Computed values

HSE06 gives a C-on-O substitution paired with a Ti-on-In substitution (C_O–Ti_In) in cubic In2O3 (charge +2, spin 1/2, on the In site with 6 O at a mean 2.19 Å, about C1 symmetry, nucleus: In with 5 O at 2.13 to 2.22 Å and 1 C at 2.46 Å, 2.46 Å from the atom with the most spin) (remark: the isotropic part lacks core polarization) a smallest-magnitude principal component of the indium-115 hyperfine interaction of 289 MHz, an intermediate-magnitude principal value of the ¹¹⁵In hyperfine tensor of 291 MHz and a largest-magnitude principal value of the ¹¹⁵In hyperfine tensor of 374 MHz.
r2SCAN with half a core hole predicts that an O atom (neighbours Zn at 1.88 Å (which has 3 O), Ga at 1.94 Å (4 O), Zn at 2.04 Å (4 O), Zn at 2.22 Å (4 O); 2.75 Å from the defect) at an O vacancy (charge +2; the missing O was bonded to 4 Zn; nearest metals Zn at 2.1 Å, Zn at 2.6 Å, Zn at 2.8 Å, Zn at 2.9 Å and Ga at 3.5 Å) in amorphous oxide with a metal composition of In:Ga:Zn = 1:3:6 (remark: such values missed their lab check; a learned potential made the glass) has an O K-edge NEXAFS onset shift referenced to the same atom without the defect of -0.01 eV and a shift in the center of gravity of the O K-edge absorption relative to the same atom without the defect of -0.31 eV.
r2SCAN+rVV10 gives a surface Si atom (bonded to 2 Si and 4 Ti, and to Si of the adsorbate; 0.1 Å above the adsorbate-free surface's top heavy atom; one of 2 alike) beside reacted SiH3Cl (split into SiH3 (on Si and Ti) and Cl (on Ti)) on bare C54-TiSi2(001) (coverage 0.64 per nm²) (remark: the thin slab distorts; the surface is metastable, as it has a lower form; other products may be lower) a minimum Si–Si bond length of 2.53 Å, a maximum Si–Si bond length of 2.55 Å, a smallest bond length d(Si–Ti) of 2.55 Å, a maximum bond distance r_max(Si–Ti) of 2.96 Å and a Si–Si(adsorbate) bond length of 2.33 Å.
r2SCAN gives the 36 Zn atoms in amorphous oxide with a metal composition of In:Ga:Zn = 1:1:2 (quenched structure 7, no defects) (remark: not checked against measurements; a learned potential made the glass) an initial-state Zn 1s core-electron binding energy (CEBE) relative to the mean of all Zn atoms, averaged across the 33 with bonds to 4 O of -0.03 eV.
ωB97M-V/SMD//B3LYP-D4 gives OH⁻ attack on cluster-modeled low-k organosilicate (Si(OH)3-CH3) in water with Si-C bond rupture (1 M etchant, 4 more waters treated explicitly, associative channel) (remark: this method missed its lab check; B3LYP-D4 and ωB97M-V disagree, so the saddle may be misplaced) a maximum Gibbs energy rise from the reactants or any minimum to a later transition state at 25 °C of 133.6 kJ/mol, a log10 of the Eyring rate constant per bond (s⁻¹) at 25 °C and 1 M etchant of -10.6 and a log10 k_Eyring (second order, per bond, k in L mol⁻¹ s⁻¹, dilute limit, 25 °C) of -8.9.
HSE06 ΔSCF on r2SCAN geometries predicts that Zr on Hf's site next to a vacancy of O in monoclinic HfO2 [P21/c] (charge -2, on the O site with 4 Hf at 2.14 to 2.25 Å, atom: O with 2 Hf at 1.99 to 2.08 Å and 1 Zr at 2.14 Å, 2.1 Å from the defect) (remark: such values missed their lab check; the ground state's spin is unsure) has a ΔE_B(O 1s) relative to the same site in the perfect lattice of -0.88 eV and an O 1s XPS chemical shift vs. the mean of all oxygen sites in the defect-free crystal of -1.14 eV.
r2SCAN predicts that a Ga atom (bonded to 4 O; 3.91 Å from the defect) at an O vacancy holding two H (charge +2; as one H on metal and a hydroxyl; the missing O was bonded to 2 In and 2 Zn; nearest metals In at 2.1 Å, In at 2.1 Å, Zn at 2.2 Å, Zn at 2.5 Å and Ga at 3.4 Å) in amorphous InGaZnO4 (cooled at 3 K/ps) (remark: not checked against measurements; a learned potential made the glass; without the cell's charged background, about 0.2 eV higher per unit of positive charge; with the core hole its sign may differ) has a Ga 1s XPS binding energy shift (initial-state approximation) referenced to the mean of all Ga sites in the defect-free film of 0.05 eV and an initial-state Ga 1s core-level binding energy shift relative to the same atom in the defect-free structure of 0.08 eV.
r2SCAN ΔSCF on r2SCAN+rVV10 geometries predicts that an O atom (in C4FeO4; bonded to C; one of 4 alike) of the adsorbed product of the step Fe(CO)5 → Fe(CO)4* + CO on β-Si3N4(0001) with 6.0 NH2 and 6.0 NH per nm² (coverage 0.67 per nm²) (remark: its lab check passed, but had no case like this; the product may have lower forms; less sure, as electrons probably drifted into a level that the hole pulls down) has an O 1s binding energy (referenced to the vacuum level of the adsorbate-free surface, calibrated to one measured line) of 537.09 eV.
r2SCAN+rVV10 gives the band of the rock of CH3 bonded to three Ru (the lower in wavenumber of 2 such; one mode per cell) at the reacting site after the step GaMe3 → GaMe2* + Me* on bare Ru(0001) (1.0 nm² cell) (remark: such values missed their lab check in r2SCAN+rVV10; the product may have lower forms) a harmonic frequency of 429 1/cm and a harmonic frequency ω of the deuterated analog (D for H) of 322 1/cm.
transition-state theory with Eckart tunneling on PBE0-D3(BJ)//ωB97X-D3(BJ) predicts that the gas-phase abstraction WF6 + GeH3 → WF5 + GeH3F (remark: not checked against measurements; strong spin-orbit coupling is left out) has a log₁₀[k_∞(100 °C)/(cm³ molec⁻¹ s⁻¹)] of -11.6, a log₁₀[k_∞(200 °C)/(cm³ molec⁻¹ s⁻¹)] of -11.6, a log₁₀[k_∞(300 °C)/(cm³ molec⁻¹ s⁻¹)] of -11.6 and a log₁₀[k_∞(400 °C)/(cm³ molec⁻¹ s⁻¹)] of -11.6.
r2SCAN predicts that a Zr-on-Si substitution (Zr_Si) in NbSi2 [P6222] has a Bader charge on Zr of 1.24 e, a magnetic moment on the Zr atom of 0 μB, an Ω_rel of 12.1 Å³, a minimum Zr-Si distance of 2.70 Å and a minimum Zr-Nb distance of 2.75 Å.
HSE06 at r2SCAN's lattice gives a B-on-Si substitution paired with a P-on-Si substitution (B_Si–P_Si) in HfSiO4 [I41/amd] (charge 0, Cs symmetry, local vibrational mode: the 2nd highest of 6, mostly of atoms other than the defect's P and B, in a phonon gap) (remark: its lab check passed, but had no case like this) a harmonic vibrational frequency of 856 1/cm.